Simulation summary

[r2SCAN+rVV10] rock-salt GaN co-doped with 8.33 at.% Zn and 8.33 at.% Ge (cation basis), 0 GPa, Ga40Zn4Ge4N48 quasirandom supercell, single configuration: effective coordination number around N = 5.9, average bond length of N = 2.102 Å
[r2SCAN+rVV10] AlN in the flat-layer P6_3/mmc-type hexagonal structure (planarity imposed), with Zn on 16.7% and Zr on 16.7% of cation sites, +3% biaxial strain relative to the wurtzite phase's (0001) plane, one Al32Zn8Zr8N48 SQS cell: effective coordination number around N = 3.9, average bond length of N = 1.949 Å
[r2SCAN+rVV10] rock-salt AlN co-doped with 8.33 at.% Mg and 4.17 at.% V (cation basis), 0 GPa, Al42Mg4V2N48 quasirandom supercell, single configuration: effective coordination number around N = 5.9, average bond length of N = 2.025 Å
[r2SCAN+rVV10] AlN in the flat-layer P6_3/mmc-type hexagonal structure (planarity imposed), with Zn on 16.7% and Hf on 16.7% of cation sites, 0% biaxial strain relative to the wurtzite phase's (0001) plane, one Al32Zn8Hf8N48 SQS cell: effective coordination number around N = 3.4, average bond length of N = 1.877 Å
[r2SCAN+rVV10] zinc-blende-type AlN alloyed with Be and Ti at cation fractions of 12.5% and 12.5%, respectively, 0 GPa, Al36Be6Ti6N48 quasirandom supercell, single configuration: effective coordination number around N = 4.0, average bond length of N = 1.884 Å
[r2SCAN+rVV10] Mg-Hf co-doped wurtzite GaN with 16.7% Mg and 16.7% Hf on the cation sites, (0001) film, 0% biaxial strain, one Ga32Mg8Hf8N48 SQS: effective coordination number around N = 3.9, average bond length of N = 1.985 Å
[r2SCAN+rVV10] rock-salt GaN co-doped with 12.5 at.% Mg and 4.17 at.% Mo (cation basis), 0 GPa, Ga40Mg6Mo2N48 quasirandom supercell, single configuration: effective coordination number around N = 5.7, average bond length of N = 2.106 Å
[r2SCAN+rVV10] rock-salt AlN co-doped with 12.5 at.% Zn and 12.5 at.% Ge (cation basis), 0 GPa, Al36Zn6Ge6N48 quasirandom supercell, single configuration: effective coordination number around N = 5.9, average bond length of N = 2.037 Å
[r2SCAN+rVV10] layered hexagonal Al0.75Sc0.25N with Si donors on 6.25% of the cation sublattice and compensating metal-site vacancies on 2.08% of it, flat layers imposed, -3% biaxial strain relative to the wurtzite phase's (0001) plane, one Al32Sc12Si3N48 SQS cell: effective coordination number around N = 3.0, average bond length of N = 1.805 Å
[r2SCAN+rVV10] AlN in the flat-layer P6_3/mmc-type hexagonal structure (planarity imposed), with Li on 16.7% and Ta on 16.7% of cation sites, 0 GPa, Al32Li8Ta8N48 quasirandom supercell, single configuration: effective coordination number around N = 4.3, average bond length of N = 1.966 Å
[r2SCAN+rVV10] layered hexagonal (held flat) AlN with Mg on 12.5% of the cation sites and Zr on 12.5% of the cation sites, with the dopants filling whole columns along c, stress-free, Al36Mg6Zr6N48 cell: effective coordination number around N = 4.4, average bond length of N = 1.981 Å
[r2SCAN+rVV10] rock-salt AlN co-doped with 25 at.% Zn and 8.33 at.% Mo (cation basis), 0 GPa, Al32Zn12Mo4N48 quasirandom supercell, single configuration: effective coordination number around N = 5.6, average bond length of N = 2.051 Å
[r2SCAN+rVV10] rock-salt AlN co-doped with 16.7 at.% Ca and 16.7 at.% Ge (cation basis), 0 GPa, Al32Ca8Ge8N48 quasirandom supercell, single configuration: effective coordination number around N = 4.9, average bond length of N = 2.044 Å
[r2SCAN+rVV10] AlN in the flat-layer P6_3/mmc-type hexagonal structure (planarity imposed), with Mg on 8.33% and Zr on 8.33% of cation sites, -1% biaxial strain relative to the wurtzite phase's (0001) plane, one Al40Mg4Zr4N48 SQS cell: effective coordination number around N = 3.4, average bond length of N = 1.833 Å